DFT results

We ran r2SCAN on tetragonal B4 Os4 Pa1 in P42/n, no. 86 (species: Pa) and found that its energy to give off solid Pa is 1.71 eV per Pa atom and its mass that the first step gives off as Pa is 22.3 %.